Simulation summary

According to r2SCAN, cubic AlNaCs2F6 ((001) biaxial strain, ε = +2%) has a frequency of the lowest Γ-point optical mode (negative values denote imaginary frequencies) of 82.74 cm^-1. According to GW (G0W0 from PBEsol), monoclinic Y4CdSe7 (space group Cm) has a calculated energy gap of 1.52 eV. At the RPA@r2SCAN level, tetragonal Au2TiHf (space group P4mm) shows an enthalpy of formation of -0.48 eV/atom. According to vdW-DF-C09, tetragonal Cd2Na3Cl7 (space group I4/mmm) has an average electron effective mass of 0.46 m₀. According to PET-OMAD-S+D3(BJ) (machine-learned potential), RbMgCl3 (space group Pm-3m) (-1% biaxial strain in the (110) plane) has a frequency of the lowest Γ-point optical mode (negative values denote imaginary frequencies) of 72.61 cm^-1. According to r2SCAN+rVV10, monoclinic ZrGe2S2Se4 (space group C2) (remark: doubtful: it relaxed to a cell whose proportions differ from the given one's by over 8%) has a volume of 23.7 Å³/atom. At the HSE06 level, monoclinic Ga2Ag2GeO6 (space group C2/m) (at 9 GPa) shows a frequency of the lowest Γ-point optical mode (negative values denote imaginary frequencies) of 39.68 cm^-1. According to HSE06, tetragonal NiLaMgSi2 (space group I-4m2) (lattice fixed to that of MgLaPdSi2) has a calculated energy gap of 0.00 eV.